DFT results

r²SCAN run on tetragonal NbMnAu₂ (P4/mmm, no. 123) finished: density of states at the Fermi energy = 0.55 per eV per atom
r²SCAN run on C14 WBe2 (P63/mmc) finished: ΔE_f = -0.32 eV atom⁻¹
r²SCAN+rVV10 run on Zr2I3Br3 (P-62m) finished: m_h (∥ ab) = 8.1 mₑ, c-axis hole effective mass = 0.11 mₑ
r²SCAN+rVV10 run on monoclinic C₃₀H₃₀O₆S₂ (C2, no. 5) finished: occupation n_3p per S atom = 2.8, band center ε_3p − E_VBM of occupied S states = -4.94 eV
r²SCAN+rVV10 run on K2TlCaCl6 (P21/c) finished: occupation n_3p per K atom = 6.0, band center ε_3p − E_VBM of occupied K states = -12.52 eV, occupation n_6s per Tl atom = 1.5, band center ε_6s − E_VBM of occupied Tl states = -4.40 eV, occupation n_6p per Tl atom = 1.1, occupation n_3p per Cl atom = 5.6
r²SCAN run on WCo3Ni4 (I4/mmm) finished: ε_1 at 633 nm = -7.2, ε_2 at 633 nm = 42
r²SCAN run on hexagonal BaPb₃O₄ (P-62c, no. 190) finished: electric field gradient (EFG) V_zz at barium nuclei = -5.19 ×10²¹ V/m², quadrupole asymmetry parameter for barium = 0.00, Ba NQCC (absolute value) = 29.6 MHz, Ba NQR frequency ν_NQR (highest line) = 14.8 MHz, electric field gradient (EFG) V_zz at lead nuclei = -45.4 ×10²¹ V/m², quadrupole asymmetry parameter for lead = 0.43
r²SCAN run on orthorhombic Sc₃RuRh₂Ge₃ (Amm2, no. 38) finished: Fermi-level DOS projected onto Sc 3d orbitals (per eV per Sc atom) = 0.38, Fermi-level DOS projected onto Ru 4d orbitals (per eV per Ru atom) = 0.59, Fermi-level DOS projected onto Rh 4d orbitals (per eV per Rh atom) = 0.32, Fermi-level DOS projected onto Ge 4s orbitals (per eV per Ge atom) = 0.015, Fermi-level DOS projected onto Ge 4p orbitals (per eV per Ge atom) = 0.24
r²SCAN+U run on Na3TiV3O8 (C2/m) finished: total magnetic moment per atom = 0.13 μB per atom
r²SCAN run on hexagonal Hf₃IrAl₃Si₂ (P-62m, no. 189) finished: N(E_F) with SOC = 0.51 per eV per atom, cohesive energy with SOC = 5.71 eV atom⁻¹
r²SCAN run on GdPt2In (P63/mmc) finished: ΔE_f = -1.03 eV atom⁻¹
r²SCAN+rVV10 run on monoclinic KAgBeCl₄ (P2₁/m, no. 11) finished: E_above_hull = 12 meV atom⁻¹, cohesive energy E_c = 3.49 eV atom⁻¹, density = 3.08 g/cm3